Crystal & Symmetry & Case & Functional & Remark & Result \\
\hline
Al3InN4 & P-43m & - & LDA & - & calculated maximum bandgap in the neighbourhood of the Fermi energy 2.609 eV; calculated gap between the highest occupied and lowest unoccupied levels 2.609 eV \\
orthorhombic HfZr$_{3}$CN$_{3}$ & Pmmm & neutral Hf antisite on the Zr site (Hf$_{\mathrm{Zr}}$) (site 1 of 2), 32-atom cell & r2SCAN & - & mean density of states in a window of roughly ±0.4 eV centred on E$_{F}$ 0.280 states/eV per atom \\
orthorhombic VNbO$_{4}$ & Imm2 & N substituting for O (N$_{\mathrm{O}}$) (next to 1 Nb and 1 V), 6.25% N & PBEsol & - & unit-cell edge length a 3.919 Å; b-axis lattice constant 6.106 Å; c 8.754 Å; average bond length at the dopant site (2 nearest neighbors) 1.792 Å; ΔV/V (per-atom volumes) -0.433 % \\
hexagonal MgYGa & P$\bar{6}$2m & - & PBEsol & - & calculated band gap E$_{g}$ 0.00 eV \\
monoclinic PdAg$_{2}$ & C2/m & (100) face, 16.9 Å film & EAM (force field) & - & surface formation energy 1.39 J/m2 \\
CuInSSe & P3m1 & (11-20) surface, 6.0 Å film & WC & doubtful: it includes the strain energy of another functional's geometry & surface formation energy 0.36 J/m2 \\
chalcopyrite MgSiN$_{2}$ & I$\bar{4}$2d & (110) face, 9.8 Å film & PBE & - & surface formation energy 2.02 J/m2 \\
SnGe4Si7 & P1 & neutral Si interstitial, 24-atom cell & LDA & - & calculated gap between the highest occupied and lowest unoccupied levels 0.000 eV \\
trigonal ZrTe$_{2}$ & P$\bar{3}$m1 & two-dimensional crystal, 4 layers & PBE+D3(BJ) & - & energy of cleavage 0.62 J/m2 \\
trigonal Al$_{2}$PAs & P3m1 & neutral Al vacancy defect (Vac$_{\mathrm{Al}}$) (next to 1 As and 3 P), 36-atom cell & PBE & - & average outward displacement of the defect's nearest neighbors -0.042 Å; max. displacement of host atoms 0.229 Å \\
monoclinic Nb$_{2}$Cr$_{2}$CN & P2$_{1}$/m & - & PBEsol & - & closest atom–atom distance 1.986 Å \\
Mo & Im-3m & (110) surface, 15.7 Å film & PBE & - & mean nearest-neighbour distance 2.686 Å; geometric slab thickness excluding atomic radii 13.23 Å; closest atom–atom distance 2.649 Å \\
Cu4OSe & P-43m & (110) surface, 9.9 Å film & PBEsol & - & work function Φ 5.12 eV \\
Cs$_{2}$GeCl$_{6}$ & - & (111)-oriented slab, about 11 Å thick, with Ag for the outermost Cs & HSE06 & - & calculated band gap E$_{g}$ 2.84 eV \\
trigonal In$_{3}$GaSe$_{3}$S & P3m1 & neutral S antisite on the Se site (S$_{\mathrm{Se}}$) (site 1 of 3), 32-atom cell & PBE+D3(BJ) & - & average outward displacement of the defect's nearest neighbors -0.030 Å; max. displacement of host atoms 0.031 Å \\
orthorhombic ZrNbZn$_{2}$ & Amm2 & (010) face, 4.7 Å film & optB88-vdW & - & mean density of states in a window of roughly ±0.2 eV centred on E$_{F}$ 0.738 states/eV per atom \\